We ran r2SCAN on BaB₂S₄ (Cc) (T = 600 K) and found that its median speed of heat-carrying phonons along the lowest-κ direction is 2.0 km s⁻¹ and its τ_median of heat carriers along the axis of smallest κ is 3.7 ps. When SbSiSe₃ (R-3) (T = 300 K) is calculated with r2SCAN+rVV10, the median group velocity v_g of the heat carriers in the direction of maximum thermal conductivity is 1.6 km s⁻¹ and the median lifetime of heat-carrying phonons along the direction of highest thermal conductivity is 12 ps. When ErSeI (Pmmn) (T = 600 K) is calculated with r2SCAN+rVV10, the median group velocity v_g of the heat carriers in the direction of maximum thermal conductivity is 1.3 km s⁻¹ and the median lifetime of heat-carrying phonons along the direction of highest thermal conductivity is 5.3 ps. We ran r2SCAN+rVV10 on InS (R-3m) (T = 300 K) and found that its median group velocity v_g of the heat carriers in the direction of maximum thermal conductivity is 1.5 km s⁻¹ and its median lifetime of heat-carrying phonons along the direction of highest thermal conductivity is 34 ps.